Calculated properties

PBE run on AgAu₂InSn (P3m1) finished: near-Fermi-level density of states (DOS, window half-width ≈ 0.2 eV) = 0.350 states/eV per atom
PET-OMat-S (machine-learned potential) run on Cu₄Ni₂Pt (R3m), uniaxial strain ∥ [0001]: -1% finished: E(ε) − E(0) = 0.926 meV atom⁻¹, σ_uniaxial (tensile > 0) = -2.396 GPa
LDA run on In₃Te₄ (R3̄m), +0.8% biaxial strain parallel to (0001) finished: mean atomic volume = 29.8 Å³ per atom
PBEsol run on In₆LaLi (P4/mmm), uniaxial strain ∥ [110]: +1% (remark: doubtful: the k-mesh, or the interpolation on it, may be too coarse) finished: mean atomic volume = 24.3 Å³ per atom
MACE-MPA-0 (machine-learned potential) run on Ga₂InO₆Y (R3) finished: lowest Γ-point phonon frequency excluding acoustic modes (imaginary reported as negative) = 129.0 cm⁻¹
PBEsol run on CdF₂ (P3₁21) finished: computed energy band gap = 2.10 eV; vs observed: CdF2 (Fm-3m): band gap 8.0 eV (approximate)
MACE-MPA-0 (machine-learned potential) run on Ga₂NP (P4̄m2) (remark: without LO-TO splitting) finished: highest Γ-point phonon frequency = 356 cm⁻¹
PBE run on AgLi₂ (R3m) finished: formation energy from the elements = -0.11 eV/atom